Computed values

1. ZrAuAg₂ intermetallic (I4̄m2, no. 119): PET-OMAD-S (machine-learned potential) G_Hill 31.64 GPa, VRH-averaged elastic modulus E 87.74 GPa, second-order elastic constant C11 165.4 GPa, second-order elastic constant C12 90.93 GPa, second-order elastic constant C13 126.1 GPa, second-order elastic constant C33 147.1 GPa
2. lithium niobate-type TiMgO₃: rigid-ion Morse (force field) G_Hill 103.7 GPa, VRH-averaged elastic modulus E 264.2 GPa, second-order elastic constant C11 344.7 GPa, second-order elastic constant C12 127.0 GPa, second-order elastic constant C13 119.3 GPa, second-order elastic constant C33 333.0 GPa
3. TiCuAg intermetallic (I4mm, no. 107): PET-OMat-S (machine-learned potential) G_Hill 30.44 GPa, VRH-averaged elastic modulus E 84.29 GPa, second-order elastic constant C11 132.8 GPa, second-order elastic constant C12 130.6 GPa, second-order elastic constant C13 94.13 GPa, second-order elastic constant C33 191.0 GPa
4. CaSnS2 (P4/mmm): GGA-PBEsol G_Hill 33.17 GPa, VRH-averaged elastic modulus E 84.39 GPa, second-order elastic constant C11 108.4 GPa, second-order elastic constant C12 56.07 GPa, second-order elastic constant C13 20.11 GPa, second-order elastic constant C33 146.5 GPa
5. SnCdSSe (P6̄m2, no. 187): GGA-PBEsol G_Hill 18.74 GPa, VRH-averaged elastic modulus E 51.31 GPa, second-order elastic constant C11 85.25 GPa, second-order elastic constant C12 48.99 GPa, second-order elastic constant C13 50.94 GPa, second-order elastic constant C33 124.9 GPa
6. Cr₃MnSn₂ intermetallic (P4mm, no. 99): MACE-MPA-0 (machine-learned potential) G_Hill 47.92 GPa, VRH-averaged elastic modulus E 118.3 GPa, second-order elastic constant C11 109.9 GPa, second-order elastic constant C12 33.24 GPa, second-order elastic constant C13 65.35 GPa, second-order elastic constant C33 151.3 GPa
7. Pt₂K₄S₂TeSe (Cm, no. 8): r²SCAN G_Hill 16.04 GPa, VRH-averaged elastic modulus E 41.45 GPa, νH 0.292, longitudinal acoustic velocity (polycrystalline average) 3.302 km s⁻¹, aggregate shear-wave velocity VS 1.788 km s⁻¹
8. Y2CoZnC (P4/mmm): PET-OMat-S (machine-learned potential) G_Hill 55.29 GPa, VRH-averaged elastic modulus E 140.4 GPa, second-order elastic constant C11 201.7 GPa, second-order elastic constant C12 25.58 GPa, second-order elastic constant C13 42.89 GPa, second-order elastic constant C33 311.1 GPa
9. CrSn₄ intermetallic (Im3̄m, no. 229): MACE-MPA-0 (machine-learned potential) G_Hill 29.75 GPa, VRH-averaged elastic modulus E 74.01 GPa, second-order elastic constant C11 89.41 GPa, second-order elastic constant C12 27.58 GPa, second-order elastic constant C44 28.99 GPa, νH 0.244
10. Ag2In2S3Se (C2): PET-MAD-S 1.6 (machine-learned potential) G_Hill 9.98 GPa, VRH-averaged elastic modulus E 28.08 GPa, νH 0.407, longitudinal acoustic velocity (polycrystalline average) 3.538 km s⁻¹, aggregate shear-wave velocity VS 1.401 km s⁻¹, ΘD (elastic) 160.9 K
11. Sr2Sc2O5 (C2/m): MACE-MPA-0 (machine-learned potential) G_Hill 45.97 GPa, VRH-averaged elastic modulus E 116.8 GPa, νH 0.270, longitudinal acoustic velocity (polycrystalline average) 5.907 km s⁻¹, aggregate shear-wave velocity VS 3.316 km s⁻¹, ΘD (elastic) 443.2 K
12. Hg₂Cd₃SeTe₄ (I4̄m2, no. 119): DFT-LDA G_Hill 13.46 GPa, VRH-averaged elastic modulus E 37.32 GPa, second-order elastic constant C11 81.26 GPa, second-order elastic constant C12 36.70 GPa, second-order elastic constant C13 49.21 GPa
13. Ga₃BP₃Bi (Amm2, no. 38): GGA-PBEsol G_Hill 51.45 GPa, VRH-averaged elastic modulus E 127.3 GPa, νH 0.237, longitudinal acoustic velocity (polycrystalline average) 5.264 km s⁻¹, aggregate shear-wave velocity VS 3.090 km s⁻¹
14. copper niobium antimonide (CuNb₂Sb₃) (P4̄m2, no. 115): PET-OMat-S (machine-learned potential) G_Hill 60.95 GPa, VRH-averaged elastic modulus E 154.7 GPa, second-order elastic constant C11 151.0 GPa, second-order elastic constant C12 102.4 GPa, second-order elastic constant C13 72.32 GPa, second-order elastic constant C33 209.4 GPa
15. SrCe3Hg4 (Im-3m): PET-OMat-S (machine-learned potential) G_Hill 16.09 GPa, VRH-averaged elastic modulus E 43.79 GPa, ω_max(Γ) of the simulation cell 110.9 cm⁻¹, excess enthalpy over a mechanical mixture of Pm3̄m CeHg and Pm3̄m SrHg 14.64 meV/atom, νH 0.361, longitudinal acoustic velocity (polycrystalline average) 2.850 km s⁻¹
16. barium calcium silicide (BaCaSi) (Pnma, no. 62): r²SCAN G_Hill 20.35 GPa, VRH-averaged elastic modulus E 50.76 GPa, νH 0.247, longitudinal acoustic velocity (polycrystalline average) 4.198 km s⁻¹, aggregate shear-wave velocity VS 2.433 km s⁻¹
17. Lu₂YF₃Br₆ (C2/m, no. 12): SevenNet-l3i5+D3(BJ) (machine-learned potential) G_Hill 11.81 GPa, VRH-averaged elastic modulus E 28.54 GPa, ω_max(Γ) of the simulation cell 460.5 cm⁻¹, excess enthalpy over a mechanical mixture of Immm YFBr₂ and Immm LuFBr₂ -0.458 meV/atom, νH 0.208
18. Ba2Ag2Bi2Se5S (Pm): GGA-PBEsol G_Hill 21.86 GPa, VRH-averaged elastic modulus E 55.89 GPa, ω_max(Γ) of the simulation cell 214.6 cm⁻¹, excess enthalpy over a mechanical mixture of P21/m BaAgBiSe₃ and P21/m BaAgBiS₃ 2.454 meV/atom, νH 0.279, longitudinal acoustic velocity (polycrystalline average) 3.263 km s⁻¹
19. ScZrTi₂Bi₂ intermetallic (I4mm, no. 107): MACE-MPA-0 (machine-learned potential) G_Hill 35.94 GPa, VRH-averaged elastic modulus E 94.83 GPa, second-order elastic constant C11 107.6 GPa, second-order elastic constant C12 61.67 GPa, second-order elastic constant C13 82.97 GPa, second-order elastic constant C33 141.6 GPa
20. LaCuAl2Ga (I4mm): MACE-MPA-0 (machine-learned potential) G_Hill 51.25 GPa, VRH-averaged elastic modulus E 125.4 GPa, second-order elastic constant C11 135.6 GPa, second-order elastic constant C12 33.10 GPa, second-order elastic constant C13 55.38 GPa, second-order elastic constant C33 122.7 GPa
21. Ti₂Al₃ intermetallic (C2/m, no. 12): SevenNet-l3i5 (machine-learned potential) (remark: doubtful: it relaxed to a cell whose proportions differ from the given one's by over 8%) G_Hill 36.19 GPa, VRH-averaged elastic modulus E 97.88 GPa, νH 0.352, longitudinal acoustic velocity (polycrystalline average) 6.572 km s⁻¹, aggregate shear-wave velocity VS 3.138 km s⁻¹, ΘD (elastic) 417.3 K
22. Gd3Te2Se (P-3m1): PET-OMat-S (machine-learned potential) (remark: not the ground state) G_Hill 22.61 GPa, VRH-averaged elastic modulus E 60.06 GPa, second-order elastic constant C11 87.10 GPa, second-order elastic constant C12 33.99 GPa, second-order elastic constant C13 51.80 GPa, second-order elastic constant C33 75.52 GPa
23. calcium ruthenium oxide (CaRu₂O₆) (P3̄1m, no. 162): MACE-MPA-0 (machine-learned potential) G_Hill 29.90 GPa, VRH-averaged elastic modulus E 78.20 GPa, second-order elastic constant C11 165.0 GPa, second-order elastic constant C12 83.27 GPa, second-order elastic constant C13 41.15 GPa, second-order elastic constant C33 58.57 GPa
24. vanadium tantalum phosphide (VTaP₂) (Pmc2₁, no. 26): PET-MAD-S 1.6 (machine-learned potential) G_Hill 114.8 GPa, VRH-averaged elastic modulus E 275.5 GPa, νH 0.200, longitudinal acoustic velocity (polycrystalline average) 6.079 km s⁻¹, aggregate shear-wave velocity VS 3.721 km s⁻¹, ΘD (elastic) 499.1 K
25. Al₃GaAs₂PSb (Cm, no. 8): GFN1-xTB (tight binding) G_Hill 26.55 GPa, VRH-averaged elastic modulus E 69.39 GPa, ω_max(Γ) of the simulation cell 382.8 cm⁻¹, excess enthalpy over a mechanical mixture of R3m GaAl₃P₃Sb and R3m GaAl₃As₃Sb -8.847 meV/atom, νH 0.307, empirical Vickers hardness estimate 4.010 GPa
26. VRh₇ intermetallic (Fm3̄m, no. 225): PET-MAD-S 1.6 (machine-learned potential) G_Hill 154.8 GPa, VRH-averaged elastic modulus E 387.2 GPa, second-order elastic constant C11 409.6 GPa, second-order elastic constant C12 183.2 GPa, second-order elastic constant C44 191.0 GPa, νH 0.251
27. barium calcium telluride (BaCa₃Te₄) (Pm3̄m, no. 221): MACE-MPA-0 (machine-learned potential) G_Hill 22.19 GPa, VRH-averaged elastic modulus E 54.97 GPa, second-order elastic constant C11 77.09 GPa, second-order elastic constant C12 14.01 GPa, second-order elastic constant C44 17.49 GPa, νH 0.238
28. TaAuNi₂ intermetallic (I4/mmm, no. 139): MACE-MPA-0 (machine-learned potential) G_Hill 87.17 GPa, VRH-averaged elastic modulus E 231.2 GPa, second-order elastic constant C11 289.2 GPa, second-order elastic constant C12 171.9 GPa, second-order elastic constant C13 194.4 GPa, second-order elastic constant C33 298.9 GPa
29. MgCd3O4 (P-43m): GGA-PBEsol G_Hill 22.22 GPa, VRH-averaged elastic modulus E 62.44 GPa, second-order elastic constant C11 122.8 GPa, second-order elastic constant C12 102.3 GPa, second-order elastic constant C44 36.98 GPa
30. InGa6As7 (I-4m2): GGA-PBEsol G_Hill 39.76 GPa, VRH-averaged elastic modulus E 99.52 GPa, second-order elastic constant C11 126.9 GPa, second-order elastic constant C12 24.24 GPa, second-order elastic constant C13 48.50 GPa
31. cobalt nickel telluride (Co₃NiTe₈) (R3̄, no. 148): PET-OMat-S (machine-learned potential) G_Hill 45.67 GPa, VRH-averaged elastic modulus E 115.7 GPa, ω_max(Γ) of the simulation cell 201.8 cm⁻¹, excess enthalpy over a mechanical mixture of Pa3̄ NiTe₂ and Pa3̄ CoTe₂ 1.861 meV/atom, νH 0.267, longitudinal acoustic velocity (polycrystalline average) 4.195 km s⁻¹
32. GaTa₄GeC₂ (P6̄m2, no. 187): PET-OMat-S (machine-learned potential) G_Hill 105.0 GPa, VRH-averaged elastic modulus E 267.3 GPa, second-order elastic constant C11 309.2 GPa, second-order elastic constant C12 120.7 GPa, second-order elastic constant C13 148.5 GPa, second-order elastic constant C33 311.0 GPa